Simulation summary

When Mg4MnO5 (R-3m) (+0.8% uniaxial strain along [0001]) is calculated with PBE, the net magnetic moment μ is 0.50 μ_B/atom.
We ran HSE03 on trigonal ordered In$_{0.5}$Al$_{0.5}$P (P3m1) and found that its calculated VBM–CBM gap is 2.03 eV. In the lab, In0.5Al0.5P (alloy, F-43m) shows a smallest direct gap of 2.61 eV (film, 6e+17 carriers per cm³, p-type cladding layer in laser structure, photoreflectance).